thermal ALD of CuAl on Al/Cu-terminated η2-CuAl(001) (axes b < c < a) from [CuCl]3, then Al(N(CH3)2)3, then H2 (doses: 10 Pa for 2 s then 100 Pa for 10 s then 100 Pa for 10 s, with 5 s purges) was studied in a mean-field microkinetic model on optB88-vdW//rev-vdW-DF2 (worse than guessing on published processes) (remark: this model missed its lab check; growth may be false or begin too cold, as the functionals may put it too far downhill; growth from the precursor alone may be false; saturation is unsure, as dense layers rebuild the surface; self-limited growth, off the film's composition), where its net Al gain per ALD cycle at a substrate temperature of 100 °C equals 0.00 atoms/nm² and its net Cu gain per ALD cycle at a substrate temperature of 100 °C equals 5.3 atoms/nm².